## wurtzite GaN doped with 33.3% Nd on the cation sites, stress-free, one quasi-random Ga32Nd16N48 cell
LDA results
remark: the same calculation in r2SCAN+rVV10 missed its lab check
ordinary component of the high-frequency dielectric tensor, E ⊥ c: 7.20
high-frequency relative permittivity ε∞ along c: 7.16

## wurtzite ZnO with Na on 8.33% of the cation sites and B on 8.33% of the cation sites, stress-free, one quasi-random Zn40Na4B4O48 cell
r²SCAN results
remark: the same calculation in r2SCAN+rVV10 missed its lab check
ordinary component of the high-frequency dielectric tensor, E ⊥ c: 3.96
high-frequency relative permittivity ε∞ along c: 4.03